Computed values

crystal & symmetry & system & method & remark & result \\
\hline
C$_{6}$H$_{8}$I$_{4}$Hg$_{2}$N$_{2}$ & P-1, triclinic & pressure: 4 GPa & r2SCAN+D3(BJ) & - & volume 14.5 Å3/atom \\
Ti$_{2}$Si$_{2}$O$_{7}$ & C2/m, monoclinic & +0.75% [010] uniaxial strain & MACE-MPA-0 (machine-learned potential) & - & volume 11.3 Å3/atom \\
Li$_{3}$AuCl$_{4}$ & R3m, rhombohedral & - & DFT-PBEsol & - & conduction-band effective mass 0.60 m₀ \\
FeCo$_{2}$Rh & C2/m, monoclinic & - & BLYP & doubtful: it includes the strain energy of another functional's geometry & ΔE$_{f}$ 0.10 eV atom⁻¹ \\